Computed values

Compound	Space group	Case	Functional	Remark	Strain normal to the (0001) plane [%]
Ba5Ga5Sn	P-6m2, No. 187	(0001)-plane biaxial strain: +2.4%	DFT (r2SCAN)	-	-1.450
CaLaPt2Ni6B2	P6/mmm, No. 191	(0001)-plane biaxial strain: +2%	DFT (r2SCAN)	-	-1.270
CaPd4O8	R-3m, No. 166	(0001)-plane biaxial strain: +1.5%	DFT (r2SCAN)	-	-1.763
HfTa2S2Se4	P3m1	+3% biaxial strain in the (0001) plane	r²SCAN+D3(BJ)	-	-0.683
Pt3Ir2Co5	P3m1, No. 156	(0001)-plane biaxial strain: +2.25%	DFT (r2SCAN)	-	-1.978
Al6GaP4As3	R3m	+1.6% biaxial strain in the (0001) plane	hybrid DFT (HSE06)	-	-0.780
HfTiS2Se2	P-3m1, No. 164	(0001)-plane biaxial strain: +0.5%	r²SCAN+D3(BJ)	-	-0.257
ZnMn2TiO6	R3, No. 146	(0001)-plane biaxial strain: +1.5%	hybrid DFT (HSE06)	-	-1.208
Y3Ni2MnAl3	P-62m, No. 189	(0001)-plane biaxial strain: -1.5%	DFT (PBEsol)	-	2.039
Ga6P2AsSb3	P3m1, No. 156	(0001)-plane biaxial strain: -1%	DFT (r2SCAN)	-	0.429
Sr2CuO2I	R-3m, No. 166	(0001)-plane biaxial strain: -2.4%	hybrid DFT (HSE06)	-	1.675
CaLa2RhO6	R-3, No. 148	(0001)-plane biaxial strain: -2.25%	DFT (r2SCAN)	-	2.181
ScHfTaO6	P-31c, No. 163	(0001)-plane biaxial strain: -0.75%	hybrid DFT (HSE06)	-	0.827
SnGe4Si7	P3m1, No. 156	(0001)-plane biaxial strain: +3%	DFT (r2SCAN)	-	-1.051
YOI	R-3m, No. 166	(0001)-plane biaxial strain: -2.4%	r²SCAN+D3(BJ)	-	1.222
VSn3Se8	P-3m1, No. 164	(0001)-plane biaxial strain: -0.75%	rev-vdW-DF2	-	0.814
Ru	-	(0001)-plane biaxial strain: +1.6%	DFT (r2SCAN)	-	-0.930
WN	P6_3mc, No. 186	(0001)-plane biaxial strain: +0.8%	DFT (r2SCAN)	-	-0.542
AgSnSb	P3m1, No. 156	(0001)-plane biaxial strain: -0.5%	DFT (r2SCAN)	-	0.925
NiAs-type MgTe	P6_3/mmc, No. 194	(0001)-plane biaxial strain: +1.5%	hybrid DFT (HSE06)	-	-0.819
TaNbMo12	R-3	-0.75% biaxial strain in the (0001) plane	DFT (r2SCAN)	-	0.773
V5Ge3	P6_3/mcm, No. 193	(0001)-plane biaxial strain: -1.5%	DFT (r2SCAN)	doubtful	0.434
TiSe2	P63mc	-3% biaxial strain in the (0001) plane	r²SCAN+D3(BJ)	-	1.685
Ga2NAs	R3m, No. 160	(0001)-plane biaxial strain: +1.6%	DFT (r2SCAN)	-	-0.800
KAg2PCl6	R3, No. 146	(0001)-plane biaxial strain: +1%	hybrid DFT (HSE06)	-	-1.363
Nb2V3Fe	R-3m	+0.8% biaxial strain in the (0001) plane	DFT (r2SCAN)	-	-0.875
KNa2YCl6	R3, No. 146	(0001)-plane biaxial strain: +3%	hybrid DFT (HSE06)	-	-2.733
MoS2	P-6m2, No. 187	(0001)-plane biaxial strain: +3%	HSE06+D3	-	-0.960
Mg3IrO6	R-3, No. 148	(0001)-plane biaxial strain: +1%	DFT (r2SCAN)	-	-1.028
CoIn8	P-62m	+1.5% biaxial strain in the (0001) plane	DFT (r2SCAN)	-	-1.921
In7Te10	R32, No. 155	(0001)-plane biaxial strain: -0.75%	DFT (r2SCAN)	-	0.347
hexagonal Mn5Ge3	P6_3/mcm, No. 193	(0001)-plane biaxial strain: +1.2%	DFT (PBEsol)	-	-0.374